Within GGA-PBE, FeMnS2O8 (space group C2/m, No. 12) ((1,1) superlattice) is found to have a density of 3.408 g/cm^3, an average nearest-neighbor distance of 1.589 Å, a cell parameter a of 8.171 Å, a length of lattice vector b of 5.357 Å, a unit cell dimension c of 6.744 Å and a lattice angle β of the conventional cell of 90.73 degrees.